formula & space group & theory & energy separation to the next valence band of the same spin [eV] \\
\hline
Cs2NaNpF6 & No. 225 & r2SCAN & 0.00 \\
Sr2Cu2GaAlO7 & Ima2 & r2SCAN & 0.00 \\